Computed values

[PBE] BaY₂Au₃Ge₃ in P3m1: calculated band gap = 0.00 eV
[GW (G0W0 from r²SCAN)] CsLiWO4 in Cc: calculated band gap = 7.38 eV
[HSE06] Cs₃SbO₄ in Pmmn: calculated band gap = 4.53 eV
[HSE06] TlAlF4 in I4/mcm: calculated band gap = 5.41 eV
[r²SCAN+U] La2NiO4 in Immm: calculated band gap = 1.89 eV [experiment: La2NiO4 (K2NiF4 type): band gap = 4.0 eV (stoichiometric, insulating)]
[HSE06+D3] ScOCl in P4/nmm: calculated band gap = 5.63 eV
[DD-r²SCANH] AlOCl in Pmmn: calculated band gap = 9.41 eV
[GW (G0W0 from r²SCAN)] Cs₂MgF₄ in I4/mmm: calculated band gap = 10.36 eV